Formula & Symmetry & Case & Theory & Remark & ΔEf [eV] \\
\hline
Hf3N4Ta & Pmm2 & neutral Vac_Ta, 32-atom supercell, referenced to the pure elements & r2SCAN meta-GGA & - & 1.95 \\
Ga3ZnZr2 & R-3m & neutral Zn_Ga, 24-atom supercell, referenced to the pure elements & r2SCAN meta-GGA & - & 0.20 \\
ordered Zr0.75Ti0.25As & P3m1 & neutral Vac_Zr (site 2 of 3), 32-atom supercell, referenced to the pure elements & DFT (PBEsol) & doubtful & 3.21 \\
Ni5Pd4 & I4/mmm & neutral Vac_Pd, 27-atom supercell, Ni-rich conditions & r2SCAN meta-GGA & doubtful: it includes the strain energy of another functional's geometry & 1.23 \\
ordered CdS0.5Se0.5 & Pmm2 & neutral Vac_Cd (site 2 of 6), 32-atom supercell, referenced to the pure elements & HSE06 hybrid DFT & doubtful: it includes the strain energy of another functional's geometry & 5.10 \\
ordered Cs1.5Rb0.5CuP & Pm & neutral Cu_P (10-fold site), 32-atom supercell, referenced to the pure elements & HSE06 hybrid DFT & doubtful: it includes the strain energy of another functional's geometry & 3.62 \\
AlAu2Ba6 & Fmmm & neutral Vac_Ba (9-fold site), 27-atom supercell, referenced to the pure elements & HSE06 hybrid DFT & doubtful: it includes the strain energy of another functional's geometry & 0.94 \\
AuHfNb & P4/nmm & neutral Vac_Nb, 24-atom supercell, referenced to the pure elements & r2SCAN meta-GGA & - & 2.85 \\
Ce5Si3 & I4/mcm & neutral Vac_Si (9-fold site), 32-atom supercell, Ce-rich conditions & DFT (PBEsol) & - & 1.16 \\
In5GaP5As & Pmm2 & neutral P interstitial, 24-atom cell, from the pure elements & r2SCAN meta-GGA & doubtful & 2.99 \\
Sr2Zn2Sb2O & P63/mmc & neutral Sr interstitial, 42-atom cell, from the pure elements & MS-B86bl & doubtful: it includes the strain energy of another functional's geometry & 2.19 \\
OZr4 & Pm-3m & neutral Vac_Zr (14-fold site), 40-atom supercell, O-rich conditions & MACE-MPA-0 (machine-learned potential) & - & 0.79 \\
AgAu2Mg2Sc2Zn & P-4m2 & neutral Au_Zn, 32-atom supercell, referenced to the pure elements & DFT (PBEsol) & - & -0.84 \\
Ag4CuIn & P4/mmm & neutral Vac_Ag (12-fold site), 24-atom supercell, referenced to the pure elements & optPBE-vdW & doubtful: it includes the strain energy of another functional's geometry & 0.27 \\
Pt9Sn2Zn & P4/mmm & neutral Sn_Pt (site 4 of 4), 24-atom supercell, referenced to the pure elements & PET-MAD-S 1.6 (machine-learned potential) & - & 0.01 \\
Cu3La2MgZn4 & P-4m2 & neutral Vac_Zn (site 2 of 3), 40-atom supercell, referenced to the pure elements & r2SCAN meta-GGA & - & 1.24 \\
SrPd3Au2 & P6/mmm & neutral Pd interstitial, 36-atom cell, from the pure elements & DFT (PBEsol) & - & 0.46 \\
Au4InZn3 & P4/mmm & neutral Vac_Zn (site 2 of 3), 32-atom supercell, referenced to the pure elements & r2SCAN+SOC & doubtful: it includes the strain energy of another functional's geometry & 0.50 \\
molybdenum phosphide & P63/mmc & neutral Mo_P, biaxially strained by +1% in the (0001) plane, supercell of 36 atoms, phosphorus-rich & DFT (PBEsol) & - & 6.41 \\
ordered In0.25Ga0.25Al0.5N & P-42c & neutral Vac_Ga, 32-atom supercell, referenced to the pure elements & r2SCAN+rVV10 & - & 7.76 \\
AuC2SV4 & P-6m2 & neutral S_Au, 32-atom supercell, referenced to the pure elements & BEEF-vdW & - & -0.41 \\
FeSiTi & P-62m & neutral Vac_Fe, 27-atom supercell, referenced to the pure elements & BEEF-vdW & doubtful: it includes the strain energy of another functional's geometry & 1.95 \\
CrCuS3Sr & P21/m & neutral Vac_Sr, 24-atom supercell, referenced to the pure elements & PET-OMat-S (machine-learned potential) & - & 4.12 \\
AsB6P2Sb3 & P3m1 & neutral Vac_B (next to 3 As and 1 Sb), 48-atom supercell, referenced to the pure elements & DFT (PBEsol) & doubtful & 1.41 \\
SrCaHf2O6 & Imm2 & neutral H interstitial, 30-atom cell, from the pure elements & HSE06 hybrid DFT & doubtful: it includes the strain energy of another functional's geometry & 3.43 \\
ordered Hf0.25Zr0.75 & Pmm2 & neutral Vac_Zr (site 3 of 3), 32-atom supercell, Hf-rich conditions & r2SCAN meta-GGA & - & 2.49 \\
Ag2K2S4Ti & C222 & neutral Ag_Ti, 36-atom supercell, referenced to the pure elements & DFT (PBEsol) & - & 6.54 \\
pseudo-hollandite Cr5S8Tl & - & neutral Vac_Cr (site 3 of 3), 28-atom supercell, referenced to the pure elements & r2SCAN meta-GGA & not the ground state & 4.26 \\
ordered In0.25Al0.75As0.5Sb0.5 & P-4m2 & neutral As_Al (next to 2 As and 2 Sb), 32-atom supercell, referenced to the pure elements & r2SCAN+SOC & doubtful: it includes the strain energy of another functional's geometry & 2.04 \\
BaGa3Si & I4mm & neutral Si_Ga (4-fold site), 45-atom supercell, referenced to the pure elements & BEEF-vdW & doubtful: it includes the strain energy of another functional's geometry & 0.63 \\
CGe6Sn5 & Cm & neutral C_i, 36-atom supercell, referenced to the pure elements & DFT (PBEsol) & - & 1.32 \\
Ag2Cu & P4/mmm & neutral Ag_Cu, 24-atom supercell, Ag-rich conditions & PET-OMat-S (machine-learned potential) & - & 0.21 \\